Calculated properties

crystal, space group, system, theory, remark, result
rhombohedral MgZr (11-20), R-3m, film thickness 10.6 Å, optB88-vdW, -, "near-Fermi-level density of states (DOS, window half-width ≈ 0.2 eV) 0.992 states/eV per atom"
B2 CoAl, Pm-3m, "(110) surface, 5.9 Å film", DFT-r2SCAN, -, "near-Fermi-level density of states (DOS, window half-width ≈ 0.2 eV) 0.695 states/eV per atom"
rock salt NbC (110), Fm-3m, film thickness 9.4 Å, DFT-PBE, -, "near-Fermi-level density of states (DOS, window half-width ≈ 0.2 eV) 0.412 states/eV per atom"
CsCl-type LiAg (110), -, film thickness 6.7 Å, PW91, -, "near-Fermi-level density of states (DOS, window half-width ≈ 0.2 eV) 0.287 states/eV per atom"
AuGa, -, "(001)-oriented slab, approximately 9 Å thick, with In on the outermost Ga sites", DFT-r2SCAN, doubtful, "near-Fermi-level density of states (DOS, window half-width ≈ 0.2 eV) 0.366 states/eV per atom"
orthorhombic VWSi4 (010), Cmmm, film thickness 15.6 Å, DFT-PBEsol, -, "near-Fermi-level density of states (DOS, window half-width ≈ 0.2 eV) 0.537 states/eV per atom"
tetragonal Mg2Ag, I4/mmm, -, WC, -, "near-Fermi-level density of states (DOS, window half-width ≈ 0.2 eV) 0.264 states/eV per atom; average vF 11.74 10⁵ m/s"
tetragonal NiZnAl4 (100), I422, film thickness 15.1 Å, DFT-r2SCAN, -, "near-Fermi-level density of states (DOS, window half-width ≈ 0.2 eV) 0.341 states/eV per atom"
Lu, P63/mmc, -, DFT-r2SCAN, -, "near-Fermi-level density of states (DOS, window half-width ≈ 0.2 eV) 1.676 states/eV per atom; average vF 2.995 10⁵ m/s"
orthorhombic PtSi (001), Pnma, film thickness 15.0 Å, DFT-r2SCAN, -, "near-Fermi-level density of states (DOS, window half-width ≈ 0.2 eV) 0.317 states/eV per atom"
trigonal Cr2NCl (11-20), P3m1, film thickness 7.8 Å, DFT-PBEsol, doubtful, "near-Fermi-level density of states (DOS, window half-width ≈ 0.2 eV) 0.766 states/eV per atom"
MnCoPdNi, Pmm2, "(110) surface, 6.4 Å film", DFT-PBEsol, -, "near-Fermi-level density of states (DOS, window half-width ≈ 0.2 eV) 0.956 states/eV per atom; DOS spin polarization near EF -61.57 %; largest local magnetic moment (spin contribution) 3.732 μB"
monoclinic ZrSnSe4, P2/m, "freestanding sheet, layer count 2", DFT-PBEsol, -, "near-Fermi-level density of states (DOS, window half-width ≈ 0.2 eV) 0.227 states/eV per atom"
hcp Ag, -, -, DFT-PBEsol, -, "near-Fermi-level density of states (DOS, window half-width ≈ 0.2 eV) 0.296 states/eV per atom; average vF 12.98 10⁵ m/s"
monoclinic Fe3Ni2 (110), C2/m, film thickness 3.7 Å, DFT-PBEsol, -, "near-Fermi-level density of states (DOS, window half-width ≈ 0.2 eV) 1.085 states/eV per atom; DOS spin polarization near EF -65.60 %; largest local magnetic moment (spin contribution) 2.762 μB"
rutile VO2, P42/mnm, -, revPBE, -, "near-Fermi-level density of states (DOS, window half-width ≈ 0.2 eV) 0.801 states/eV per atom"